First-principles data

Formula  Case  Theory  Remark  Average length of the bonds undergoing the stretching vibration [Å]  Cartesian IFC between the bonded atoms in the bond direction [eV/Å²]  HB length (H...O) [Å]
a-SiO2 terminated by OH at an areal density of 4.1 nm⁻²  band of the O-H stretch of hydrogen-bonded OH bonded to Si (the higher in wavenumber of 2 such; one mode per cell) at the reacting site before the step O-H* + SiMe3(NC4H8) → O-SiMe2(NC4H8)* + CH4, A_cell = 1.5 nm²  r2SCAN+rVV10  one small patch, and a learned potential made the glass  0.972  44.3  1.89